Simulation summary

We ran DFT (r2SCAN) on MgNi3B2 (space group P6222) and found that its magnetic moment is 0.00 Bohr magnetons per atom.
When cubic NH4Ga4F12 (space group I-43m) is calculated with DFT (r2SCAN), the mass per unit volume is 3.67 g/cm^3, the energy above the lowest-energy combination of other phases is 136 meV atom⁻¹, the atomization energy per atom is 3.89 eV atom⁻¹ and the electronic density of states at the Fermi level N(EF) is 0.05 per eV per atom.